First-principles data

Within HSE, Cs2AgAuCl6 (I4/mmm) is found to have a calculated energy band gap of 1.02 eV.